DFT results

Tl2Y2PaSe6 in C2/m by r2SCAN+rVV10 -> avg. Bader charge (Tl) 0.60 e, avg. Bader charge (Y) 1.95 e, avg. Bader charge (Pa) 2.09 e, avg. Bader charge (Se) -1.20 e